Calculated properties

bilayer of GaSe-type Ga2SSe (S-Ga-Ga-Se from the bottom) in AbbA CaaC stacking, stacking order: bottom → top, anions: uppercase by r²SCAN+rVV10 (remark: not checked against measurements) => energy referenced to the AbbA BccB configuration 1.96 meV per unit cell, potential step (top vacuum minus bottom vacuum) 435.1 mV, areal density of electrons transferred from the bottom to the top layer -0.20 ×10¹² cm⁻²